Crystal & Symmetry & Functional & Remark & Highest phonon wavenumber at q = 0 (without LO–TO splitting) [cm⁻¹] \\
\hline
tetragonal AgAsF4 & P4/mmm, tetragonal & PBEsol & without LO-TO splitting & 399 \\
orthorhombic PtSrH4 & Immm, orthorhombic & PBEsol & without LO-TO splitting & 2097 \\
orthorhombic AlZn5Sc6 & Cmmm, orthorhombic & PET-MAD-S 1.6 (machine-learned potential) & without LO-TO splitting & 294 \\
hexagonal AuCdSb & P63mc, hexagonal & MACE-MPA-0 (machine-learned potential) & without LO-TO splitting & 107 \\